First-principles data

Formula; System; Theory; Remark; Result
bare amorphous InGaZnO4; "surface Zn atom (bonded to 4 O; 1.4 Å below the adsorbate-free surface's top heavy atom) beside reacted SiH2I2 (split into H2ISi (on O) and I (on Zn)), coverage 0.86 per nm²"; r2SCAN ΔSCF on r2SCAN+rVV10 geometries; "its lab check passed, but had no case like this; one small patch, and a learned potential made the glass; other products may be lower"; "XPS chemical shift of Zn 2p3/2 from the substrate component 0.18 eV; initial-state part of BE(Zn 2p3/2) − BE(substrate Zn 2p3/2) 0.06 eV; Zn 2p3/2 final-state shift vs. the substrate line 0.12 eV"
hydroxylated wurtzite ZnO(10-10), with 3.0 terminal OH, 3.0 bridging OH and 3.0 H2O per nm²; "surface Zn atom (bonded to 4 O; 2.6 Å below the surface's top heavy atom; one of 8 alike)"; PBEsol ΔSCF on r2SCAN+rVV10 geometries; -; XPS chemical shift of Zn 2p3/2 from the substrate component 0.23 eV
Ir(111), with a quarter layer of O in fcc hollows (2×2); "Zn atom (in C2H5Zn; bonded to C, and to 3 Ir of the surface) of reacted ZnEt2 (split into C2H5Zn (on Ir) and C2H5 (on Ir)), coverage 0.98 per nm²"; RPBE ΔSCF on r2SCAN+rVV10 geometries; "not checked against measurements; other products may be lower"; core-level Zn 2p3/2 binding-energy shift (relative to Zn bonded to 2 C in gaseous ZnEt2, after adding the adsorbate-free surface's work function) -1.88 eV
clean Cu(111) surface; "Zn atom (in ClZn; bonded to Cl, and to 3 Cu of the surface) of reacted ZnCl2 (split into ClZn (on Cu) and Cl (on Cu)), coverage 1.14 per nm²"; PBEsol ΔSCF on r2SCAN+rVV10 geometries; "not checked against measurements; other products may be lower"; Zn 2p3/2 chemical shift from zinc bonded to 2 Cl in the free ZnCl2 molecule, vacuum-referenced by adding the adsorbate-free surface's work function -4.34 eV
gaseous diethylzinc (ZnEt2); Zn atom (bonded to 2 C), isolated molecule; r2SCAN ΔSCF on r2SCAN+rVV10 geometries; its lab check passed, but lacked some of these elements; "core-level Zn 2p3/2 binding-energy shift (relative to Zn bonded to 2 C in gaseous ZnMe2) -0.27 eV; initial-state part of the Zn 2p3/2 shift (relative to Zn bonded to 2 C in gaseous ZnMe2) -0.05 eV; final-state (screening) part of the Zn 2p3/2 shift (relative to Zn bonded to 2 C in gaseous ZnMe2) -0.22 eV"
gaseous diisopropylzinc (Zn(iPr)2); Zn atom (bonded to 2 C), isolated molecule; r2SCAN ΔSCF on r2SCAN+rVV10 geometries; its lab check passed, but lacked some of these elements; "core-level Zn 2p3/2 binding-energy shift (relative to Zn bonded to 2 C in gaseous ZnMe2) -0.44 eV; initial-state part of the Zn 2p3/2 shift (relative to Zn bonded to 2 C in gaseous ZnMe2) -0.04 eV; final-state (screening) part of the Zn 2p3/2 shift (relative to Zn bonded to 2 C in gaseous ZnMe2) -0.40 eV"
bare Rh(111); "Zn atom (in C2H5Zn; bonded to C, and to 3 Rh of the surface) of the adsorbed product of the step ZnEt2 → ZnEt* + Et*, coverage 1.01 per nm²"; RPBE ΔSCF on r2SCAN+rVV10 geometries; "not checked against measurements; the product may have lower forms"; core-level Zn 2p3/2 binding-energy shift (relative to Zn bonded to 2 C in gaseous ZnEt2, after adding the adsorbate-free surface's work function) -2.52 eV
(001)-oriented anatase TiO2 after surface hydroxylation (4.7 × 10¹⁴ terminal OH groups/cm²); "Zn atom (in C2H5Zn; bonded to C, and to 2 O of the surface) of the adsorbed product of the step O-H* + ZnEt2 → O-ZnEt* + C2H6, coverage 0.78 per nm²"; HSE06 ΔSCF on r2SCAN+rVV10 geometries; "not checked against measurements; the real surface's full reconstruction is left out; the product may have lower forms"; core-level Zn 2p3/2 binding-energy shift (relative to Zn bonded to 2 C in gaseous ZnEt2) -0.97 eV